First-principles data

## beta-trisilicon tetranitride, vacant nitrogen site, charge +2, spin 1/2, on the N site with 3 Si at a mean 1.73 Å, about Cs symmetry, nucleus: Si with 4 N at 1.72 to 1.76 Å, 2.96 Å from the atom with the most spin, mean of 4 alike
DD-PBE0 on HSE06 geometries results
remark: this charge is never the stable one
net spin within the atom's Voronoi cell: 0.002 electrons